Computed values

Task: estimate the GGA-PBEsol result for Zr2Lu2O7 (010) (space group C2/m) (9.2 Å film).
Answer: CBM depth below vacuum 2.62 eV